r2SCAN+rVV10 run on bismuth indium sulfide (Bi3InS6) (P2_1/m, no. 11), (100) surface plane finished: surface energy = 0.3 J/m2
the study of a defect (r2SCAN+rVV10, against HSE06's band edges) run on Se2O5 (P21/c), P on Se's site finished: defect's formation energy in mid-gap, under the growth that favours it = -0.68 eV
r2SCAN+rVV10 run on La2C2Cl (C2/c) finished: density = 5.41 g/cm³, energy above competing phases = -52 meV/atom, cohesive energy = 6.22 eV/atom, states at Fermi level = 0.28 per eV per atom
DFT-r2SCAN run on PtGa24B7N32 (P1) finished: shear modulus = 116 GPa, Young's modulus = 293 GPa
DFT-r2SCAN run on Cr-Mn-Pt compound CrMnPt6 (P4/mmm, no. 123) finished: energy of formation = -0.4 eV/atom
DFT-r2SCAN run on holmium copper germanide (HoCu2Ge2) (I4/mmm, no. 139) (remark: 4f moments left out) finished: net moment = 0.0 μB/atom
r2SCAN+rVV10 run on Ba12Si3O5 (Ia-3d) finished: density = 4.66 g/cm³, energy above competing phases = 122 meV/atom, cohesive energy = 4.30 eV/atom, states at Fermi level = 0.64 per eV per atom
DFT-r2SCAN run on calcium tin telluride (CaSnTe2) (R-3m, no. 166) finished: volume = 33 Å³/atom
DFT-r2SCAN run on Sr4LiB3N6(211) (Im-3m, no. 229) finished: surface energy = 0.9 J/m2
DFT-r2SCAN run on hafnium molybdenum carbide (Hf2Mo2C3) (C2/m, no. 12), (31-1) surface plane finished: adsorption energy of CO by r2SCAN = -1.74 eV
G0W0 from r2SCAN (with r2SCAN's spin-orbit coupling added) run on α-PbO2-type SnO2 finished: theoretical least direct gap by G0W0 with spin-orbit coupling = 3.70 eV, theoretical excess of the least direct gap over the band gap by G0W0 with spin-orbit coupling = 0.00 eV
the study of a defect (r2SCAN+rVV10, against HSE06's band edges) run on SrSbSe2F (P4/nmm, no. 129), Cl_i defect finished: defect's formation energy in mid-gap, under the growth that favours it = 0.93 eV, interstitial's formation energy in mid-gap, from its element = -1.33 eV
DFT-HSE06 run on Cu8IrB8C31N32 (P1, no. 1) finished: theoretical band gap = 1.7 eV
DFT-r2SCAN run on Fe-Mn-Al compound Fe2MnAl (I4/mmm, no. 139) finished: energy of formation = -0.1 eV/atom
DFT-r2SCAN run on ordered CuGaTe0.5S1.5(101) (C2, no. 5) (remark: on (101), C next to Ga, H to S) finished: barrier to splitting adsorbed CH4 in r2SCAN = 1.66 eV, barrier to splitting gaseous CH4 in r2SCAN = 1.562 eV, energy of CH4's fragments side by side in r2SCAN = 0.37 eV, transition-state energy for splitting CH4 in r2SCAN = 1.56 eV
DFT-PBEsol run on ordered Ta0.375Nb0.625 (P4/mmm, no. 123) (remark: 61% if the elements aren't told apart) finished: share of the equilibrium shape on its main form of face = 40 %
DFT-r2SCAN run on AuGeTe (Pmn2_1, no. 31) finished: energy of formation = 0.0 eV/atom
DFT-r2SCAN run on Zr3BiO (Cmcm), (130) surface finished: work function = 3.6 eV
DFT-r2SCAN run on scandium palladium telluride (Sc7Pd2Te2) (Imm2, no. 44), (010) surface plane finished: work function = 3.7 eV
DFT-r2SCAN run on indium titanium oxide (In4TiO8) (C2/m, no. 12), (20-1) surface plane finished: surface energy = 0.9 J/m2
DFT-r2SCAN run on Sc2Zr2N3 (C2/m), (201) surface finished: surface energy = 2.1 J/m2
DFT-HSE06 run on barium mercury chromium sulfide (Ba17HgCr12S36) (P1, no. 1) (remark: the magnetic order is undecided) finished: largest atomic moment = 2.90 μB, magnetisation = 0.00 T
DFT-r2SCAN run on Zr-Pt-Al compound Zr2PtAl3 (R-3m, no. 166), (02-21) surface plane finished: surface energy = 1.8 J/m2
r2SCAN+rVV10 run on cobalt tantalum sulfide (Co2Ta9S6) (P-62m, no. 189) finished: elongation of the equilibrium shape = 1.46, flatness of the equilibrium shape = 1, share of the equilibrium shape on its main form of face = 60 %, mean surface energy of the equilibrium shape = 1.63 J/m², formation energy of a 5 nm particle = -0.598 eV per atom, sphericity of the equilibrium shape = 0.92
G0W0 with spin-orbit coupling run on rhodium tin sulfide (RhSnS) (Pbca, no. 61) finished: theoretical band gap = 0.9 eV
DFT-r2SCAN run on strontium palladium silicide (SrPd2Si2) (I4/mmm, no. 139), (104) surface plane finished: surface energy = 1.0 J/m2
DFT-r2SCAN run on Co-Ir compound CoIr3 (I4/mmm, no. 139) finished: mean energy of a set of vacancies = 2.09 eV
DFT-r2SCAN run on Sc4C2Se (R-3m, no. 166) finished: shear modulus = 61 GPa, Young's modulus = 150 GPa
DFT-r2SCAN run on D8m V5Si3, F_i defect finished: volume that one added F atom takes up = 11.8 Å³, change of the cell's net moment with one F atom added = 0.00 μB
DD-r2SCANH with spin-orbit coupling run on BaGeO3 (P212121) finished: theoretical band gap = 7.2 eV
DFT-r2SCAN run on lanthanum palladium antimonide (LaPdSb2) (P4/nmm, no. 129), (101) surface plane finished: work function = 4.4 eV
DFT-r2SCAN run on V-W-Mo compound V2W4Mo3 (P-3m1, no. 164) finished: density = 13.68 g/cm³, energy above competing phases = 17 meV/atom, cohesive energy = 6.54 eV/atom, states at Fermi level = 0.44 per eV per atom